First-principles data

We ran DFT (PBEsol) on Co<sub>2</sub>FeScSb<sub>2</sub>(100) (Pmn2<sub>1</sub>) (film 8.3 angstroms in thickness) and found that its calculated electronic band gap is 0.00 eV.

We ran evGW0@PBEsol on the point defect In<sub>Al</sub>[0] (site 2 of 2) in Al<sub>2</sub>Ga<sub>3</sub>In<sub>3</sub>P<sub>8</sub> (Pm) (32 atoms/cell) and found that its calculated largest spacing between adjacent energy levels near the Fermi level is 1.799 eV and its calculated energy gap between occupied and unoccupied states is 1.799 eV.

When Pt substituting for Hg in β-HgS (F-43m) (1 in 16) is calculated with r2SCAN meta-GGA, the calculated energy gap between occupied and unoccupied states is 0.000 eV.

When the point defect N<sub>i</sub>[0] in Ga<sub>12</sub>TiY<sub>3</sub> (P4/mmm) (32 atoms/cell) is calculated with r2SCAN meta-GGA, the maximum host-atom displacement Δr<sub>max</sub> is 0.142 Å.